compound & method & remark & result \\
\hline
film of TaSi$_{2}$(10-10) on Nb$_{4}$O$_{5}$(100) & r2SCAN+rVV10 & - & work of separation 4.39 J/m²; shortest distance across 1.99 Å; contact potential -0.374 eV \\
Fm-3m TaC(100) on Pmc21 AlInN2(010) [wurtzite (10-10)] & r2SCAN+rVV10 & this method failed a lab check: work of separation & work of separation 1.90 J/m² \\
P63/mmc Zn(0001) on Fm-3m Rb2Te(111) & r2SCAN+rVV10 & this method failed a lab check: work of separation & work of separation 0.355 J/m² \\
P-3m1 CaZn2As2(0001) on P21 HfZrO4(001) [ferroelectric hafnia (100)] & r2SCAN+rVV10 & - & work of separation 0.819 J/m²; shortest distance across 2.01 Å; interface dipole 0.477 eV \\